At the DFT (r2SCAN) level, the (010) surface of BaReO4 [Cmcm] shows an adsorption energy of whole H2 in r2SCAN of -0.05 eV.
At the DFT (r2SCAN) level, the (001) surface of Pd6AsS [P2_1/c] shows an adsorption energy of whole H2 in r2SCAN of -0.39 eV.
At the DFT (r2SCAN) level, the (100) surface of Cu2Cr3IrSe8 [P4_332] shows an adsorption energy of whole H2 in r2SCAN of -0.14 eV.
At the DFT (r2SCAN) level, the (001) surface of Na3SrNb4O12 [P42mc] shows an adsorption energy of whole H2 in r2SCAN of -0.08 eV.
According to DFT (r2SCAN), the (01-12) surface of Mg5Ta3N8 [R-3m] has an adsorption energy of whole H2 in r2SCAN of -0.07 eV.
At the DFT (r2SCAN) level, the (001) surface of X2-Y2SiO5 [C2/c] shows an adsorption energy of whole H2 in r2SCAN of -0.17 eV.
At the DFT (r2SCAN) level, the (112) surface of Ti2CuGa5 [P4/mmm] shows an adsorption energy of whole H2 in r2SCAN of -0.48 eV.
According to DFT (r2SCAN), the (10-11) surface of Ag4F3 [P-3m1] has an adsorption energy of whole H2 in r2SCAN of -0.12 eV.
According to DFT (r2SCAN), the (100) surface of Sc3TiAs4 [Cmmm] has an adsorption energy of whole H2 in r2SCAN of -0.18 eV.
According to DFT (r2SCAN), the (103) surface of Sc4SeS4 [P-1] has an adsorption energy of whole H2 in r2SCAN of -0.18 eV.
According to DFT (r2SCAN), the (103) surface of Lu2BiO2 [I4/mmm] has an adsorption energy of whole H2 in r2SCAN of -0.12 eV.
According to DFT (r2SCAN), the (010) surface of HfZrO4 [P2/c] has an adsorption energy of whole H2 in r2SCAN of -0.15 eV.
According to DFT (r2SCAN), the (001) surface of TcGaGe [Cmcm] has an adsorption energy of whole H2 in r2SCAN of -0.88 eV.
According to DFT (r2SCAN), the (100) surface of half-Heusler YPdSb has an adsorption energy of whole H2 in r2SCAN of -0.27 eV.
According to DFT (r2SCAN), the (101) surface of LiNiBi [Pnma] has an adsorption energy of whole H2 in r2SCAN of -0.10 eV.
According to DFT (r2SCAN), the (110) surface of La2ThSiTe3 [P2_12_12_1] has an adsorption energy of whole H2 in r2SCAN of -0.12 eV.
According to DFT (r2SCAN), the (001) surface of Co2Th3N5 [Immm] has an adsorption energy of whole H2 in r2SCAN of -0.08 eV.
At the DFT (r2SCAN) level, the (210) surface of ScC [Pnma] shows an adsorption energy of whole H2 in r2SCAN of -0.20 eV.
At the DFT (r2SCAN) level, the (001) surface of KNb2O5 [Pnma] shows an adsorption energy of whole H2 in r2SCAN of -0.08 eV.
According to DFT (r2SCAN), the (001) surface of TiNi15Cu14H16 [P4] has an adsorption energy of whole H2 in r2SCAN of -0.24 eV.
At the DFT (r2SCAN) level, the (100) surface of CoSbAs [P2_1/c] shows an adsorption energy of whole H2 in r2SCAN of -0.33 eV.
At the DFT (r2SCAN) level, the (100) surface of AuAlS2 [Pna2_1] shows an adsorption energy of whole H2 in r2SCAN of -0.06 eV.
According to DFT (r2SCAN), the (001) surface of TlCu7Pd24S14 [Cm] has an adsorption energy of whole H2 in r2SCAN of -0.50 eV.
At the DFT (r2SCAN) level, the (011) surface of Ru3OsP4 [Pm] shows an adsorption energy of whole H2 in r2SCAN of -0.39 eV.
At the DFT (r2SCAN) level, the (0001) surface of Rh4Pd2Pt [R-3m] shows an adsorption energy of whole H2 in r2SCAN of -0.20 eV.
According to DFT (r2SCAN), the (010) surface of Ca4Tc5O20 [C2/c] has an adsorption energy of whole H2 in r2SCAN of -0.10 eV.
At the DFT (r2SCAN) level, the (11-20) surface of SrLaPTe [R3m] shows an adsorption energy of whole H2 in r2SCAN of -0.18 eV.
At the DFT (r2SCAN) level, the (100) surface of Ca3Mo2O7 [Cmc2_1] shows an adsorption energy of whole H2 in r2SCAN of -0.13 eV.
According to DFT (r2SCAN), the (0001) surface of Ba3NiC6 [P6_3/m] has an adsorption energy of whole H2 in r2SCAN of -0.07 eV.
According to DFT (r2SCAN), the (001) surface of Ba2Ca2Cu3O8 [I4/mmm] has an adsorption energy of whole H2 in r2SCAN of -0.08 eV.
According to DFT (r2SCAN), the (011) surface of KLaSiO4 [P2_1/c] has an adsorption energy of whole H2 in r2SCAN of -0.10 eV.
According to DFT (r2SCAN), the (0001) surface of Zr5C4 [R-3m] has an adsorption energy of whole H2 in r2SCAN of -0.17 eV.